compound & space group & system & functional & remark & result \\
\hline
the aqueous equilibrium [Ag(NO3)(H2O)3] + NO3⁻ ⇌ [Ag(NO3)2(H2O)2]⁻ + H2O & - & ligand, in any protonation state: nitrate & DLPNO-CCSD(T)/CBS//B3LYP-D4 plus ωB97M-V/SMD solvation with no outer waters & the same calculation in ωB97M-V/SMD missed its lab check; the method's mean absolute error on like measurements is 9.5 log units & log K for binding at 25 °C -0.7 \\
BH2I adsorbed on Mo(111) & - & - & rev-vdW-DF2 & some starts fell apart, so it may be short-lived & shortest I-Mo distance (adsorbate I, surface Mo) 2.90 Å; intra-adsorbate B–H bond length 1.19 Å; intra-adsorbate B–I bond length 2.14 Å \\
S-covered Au(100) at a coverage of 0.7 S atoms/nm², starting from the clean surface & - & 1.34 nm² cell & r2SCAN+rVV10 & this method missed its lab check on level shifts & vacuum level relative to the Fermi level 5.20 eV; work function change upon surface modification 0.08 eV \\
gas-phase ligand exchange Al(CH3CH(CH3)O)(CH3)2 + SiCl(CH3)3 → Al(CH3CH(CH3)O)(CH3)Cl + Si(CH3)4 & - & - & ωB97X-D3(BJ) & - & R_Al–C (reacting bond in reactant 1) 1.95 Å; MBO of the reacting Al–C bond in reactant 1 1.08; first reactant's Hirshfeld charge on aluminum 0.61 e; Si–Cl interatomic distance for the bond undergoing reaction in the second reactant 2.08 Å; Si-Cl Mayer BO (reacting bond, reactant 2) 1.09; Hirshfeld atomic charge q(Si) in the second reactant 0.39 e \\
SiF3 adsorbate on RhSi(011) in the MnP structure type (axis setting b < a < c), Si-terminated and precovered with 15.2 Si atoms per nm² & - & 1.58 nm² cell & optB88-vdW//rev-vdW-DF2 & the same calculation in rev-vdW-DF2 missed its lab check on clean surfaces & ΔE_form with HF, SiH4 and H2 gases as the energy reference -4.70 eV; adsorption energy relative to that on the clean surface (positive = destabilized) 0.28 eV \\
Si2 Zr1 & Cmcm, No. 63 & interstitial gallium (Ga_i) diffusion, axes c < a < b & RPBE on r2SCAN geometries & not checked against measurements & Em along [100] 0.91 eV; migration barrier within the (010) plane 0.92 eV; upper bound on the barrier to 3D long-range migration, Em 3.42 eV; dissolution energy of Ga at the rate-limiting saddle point (reference: bulk gallium) 3.76 eV \\
cubic Sc2O3 & Ia-3 & interstitial Si & G₀W₀@r2SCAN + r2SCAN relaxation energies & a lower state may be missing; a charge may not be stable; the host's gap may be too narrow; the carriers probably lie mostly on the host's atoms; not converged with the cell's size; not checked against measurements & transition level ε(2+/+) measured from the VBM 4.97 eV \\
heavily aluminum-doped ZnTe (F-43m, 1.1×10²¹ dopant atoms/cm³ on 6.25% of the zinc sites) & - & periodic array of neutral dopants, at the undoped r2SCAN+rVV10 lattice, no spin-orbit coupling & HSE06 on r2SCAN geometries & not checked against measurements; the sampled k-points may miss some valleys & Fermi level relative to the conduction band minimum 0.688 eV \\